Simulation summary

RbMgIrCl6 [P312], neutral H interstitial, 27-atom cell, chemical potentials of the pure elements by r2SCAN -> defect formation energy 1.16 eV
Hf3ZrS5Se3 [P3m1], neutral S on the Se site (site 3 of 3), 36-atom cell, chemical potentials of the pure elements by MACE-MPA-0+D3(BJ) (machine-learned potential) -> defect formation energy -0.54 eV
TiWAl6 [C2/m], neutral vacant Al site (next to 8 Al, 3 Ti and 1 W), 24-atom cell, chemical potentials of the pure elements by PET-OMat-S (machine-learned potential) -> defect formation energy 1.93 eV
Pt4Ni3Cu9 [Amm2], neutral vacant Ni site (next to 7 Cu, 1 Ni and 4 Pt), 32-atom cell, chemical potentials of the pure elements by r2SCAN -> defect formation energy 1.06 eV
Ga2Al4N5P [P3m1], neutral Al vacancy (site 3 of 4), 36-atom cell, from the pure elements by vdW-DF2 (remark: doubtful: it includes the strain energy of another functional's geometry) -> defect formation energy 6.75 eV
HfCoAl5 [P4/mmm], neutral Al on the Hf site, 28-atom cell, chemical potentials of the pure elements by mBEEF -> defect formation energy 2.23 eV
MnRh3Ga2 [P-3m1], neutral vacant Ga site, 36-atom cell, chemical potentials of the pure elements by optB88-vdW (remark: doubtful: it includes the strain energy of another functional's geometry) -> defect formation energy 2.49 eV
Sr2Au4AgGa3 [C222], neutral Ag on the Au site (site 1 of 3), 30-atom cell, chemical potentials of the pure elements by PBEsol -> defect formation energy 0.54 eV
In3GaAl2P6 [Cm], neutral Al vacancy (site 1 of 2), 36-atom cell, from the pure elements by SevenNet-l3i5+D3(BJ) (machine-learned potential) -> defect formation energy 2.76 eV
NaIn2GaI4 [P2/m], neutral I-on-Na antisite, 32-atom cell, from the pure elements by PBEsol -> defect formation energy 2.74 eV
Ti5TaC5 [P-1], neutral vacant C site (site 3 of 3), 33-atom cell, chemical potentials of the pure elements by PBEsol (remark: doubtful: it relaxed to a cell whose proportions differ from the given one's by over 8%) -> defect formation energy 1.15 eV
Mo4Co3 [Cmmm], neutral C interstitial, 28-atom cell, Co-rich growth conditions by r2SCAN -> defect formation energy 0.93 eV
InSb5Te9 [P3m1], neutral vacant Te site (site 4 of 9), 45-atom cell, chemical potentials of the pure elements by HSE06 (remark: doubtful: it includes the strain energy of another functional's geometry) -> defect formation energy 1.51 eV
Pt5Ag [P4/mmm], neutral Pt vacancy (site 1 of 3), 24-atom cell, Pt-rich by MS0 (remark: doubtful: it includes the strain energy of another functional's geometry) -> defect formation energy 0.67 eV
Ba2ZnSe3 [Pnma], neutral Se self-interstitial, 48-atom cell, chemical potentials of the pure elements by vdW-DF-cx (remark: doubtful: it includes the strain energy of another functional's geometry) -> defect formation energy 1.08 eV
Cu2ZnSnO4 [C2/m], neutral Zn vacancy, 32-atom cell, from the pure elements by r2SCAN (remark: doubtful) -> defect formation energy 3.72 eV
La2PtAl3 [R-3m], neutral vacant Pt site, 24-atom cell, chemical potentials of the pure elements by PBEsol -> defect formation energy 3.02 eV
SrLaAuIn [F-43m], neutral La-on-In antisite, 32-atom cell, from the pure elements by PBEsol -> defect formation energy 1.99 eV
PbBi3Fe3TiO12 [P1], neutral Pb-on-Bi antisite (site 2 of 3), 40-atom cell, from the pure elements by r2SCAN (remark: not the ground state) -> defect formation energy 0.64 eV
Nb3MoS7Se [R3m], neutral vacant S site (site 7 of 7), 36-atom cell, chemical potentials of the pure elements by MACE-MPA-0 (machine-learned potential) (remark: doubtful: it includes the strain energy of another functional's geometry) -> defect formation energy 2.33 eV
Pb2SeTe [I41/amd], neutral Se vacancy, 32-atom cell, from the pure elements by r2SCAN+rVV10 (remark: doubtful) -> defect formation energy 2.90 eV
Cu3Zn [C2/m], neutral vacant Cu site (site 2 of 3), 32-atom cell, Zn-rich growth conditions by PET-MAD-S 1.6 (machine-learned potential) -> defect formation energy 0.91 eV
Mg2Zn4S5Se [Cm], neutral Zn on the Mg site (site 2 of 2), 36-atom cell, chemical potentials of the pure elements by r2SCAN+D3(BJ) -> defect formation energy 1.38 eV
Nb4AsP3 [Pmm2], neutral As vacancy (site 1 of 2), 32-atom cell, from the pure elements by r2SCAN (remark: doubtful) -> defect formation energy 3.81 eV